Computed values

Mo7Cu (P4/mmm); DFT-r2SCAN; E_f: 0.17 eV/atom
CdBa₂B₂O₆ (C2/m); DFT-HSE06; E_f: -2.55 eV/atom
BaLaPd2Ga2 (P-3m1); SCAN+rVV10; E_f: -0.80 eV/atom
Co₂NbZr₂ (Immm); DFT-HSE06; E_f: 0.02 eV/atom
TiTaN₂ (Pmc2₁); PET-OMAD-S (machine-learned potential); E_f: -1.21 eV/atom
In4Al4PAs7 (R3m); PET-MAD-S 1.6 (machine-learned potential); E_f: -0.48 eV/atom
GaInS₂ (Cm); DFT (LDA); E_f: -0.63 eV/atom
Al2S2Se (Imm2); PBEsol+D3 (remark: doubtful: it includes the strain energy of another functional's geometry); E_f: -1.00 eV/atom
Al₂NP (P3m1); DFT (LDA) (remark: doubtful: it includes the strain energy of another functional's geometry); E_f: -0.82 eV/atom
Ga₃InPSb₃ (R3m); DFT-HSE06; E_f: -0.24 eV/atom
HfZrCN (P4/mmm); optB88-vdW (remark: doubtful: it includes the strain energy of another functional's geometry); E_f: -1.67 eV/atom
YAlPAs (Cc); PET-OMat-S (machine-learned potential); E_f: -0.87 eV/atom
CdAg₂GeS₄ (I4̄); DFT-PBEsol; E_f: -0.36 eV/atom
SnRaLiNaSe₄ (I4̄); r²SCAN+D3(BJ); E_f: -1.35 eV/atom
TiZrO₄ (I4̄m2); MACE-MPA-0 (machine-learned potential); E_f: -3.33 eV/atom [expt.: TiZrO4 (Pbcn): formation enthalpy = -2024.1 kJ/mol (298 K)]
VNi (P4/mmm); DFT-r2SCAN; E_f: -0.18 eV/atom
TiHf₂S₆ (C2/m); rVV10; E_f: -1.60 eV/atom
CuRu₃Y₂ (R3̄m); DFT-HSE06 (remark: doubtful: it includes the strain energy of another functional's geometry); E_f: -0.30 eV/atom
Hg₂AuBSe₂S₂ (Pmn2₁); DFT-r2SCAN; E_f: -0.18 eV/atom
Cu₂Sc (P6/mmm); MACE-MPA-0 (machine-learned potential); E_f: -0.20 eV/atom
Ga₂Al₂SiO₈ (C2/m); DFT-r2SCAN; E_f: -2.72 eV/atom
AlSn₃Ca₂ (Cm); MACE-MPA-0 (machine-learned potential); E_f: -0.40 eV/atom
LiHfIrSi (F-43m); DFT-PBEsol; E_f: -0.81 eV/atom
AlPt₂Mg (P4/mmm); DFT (LDA); E_f: -0.97 eV/atom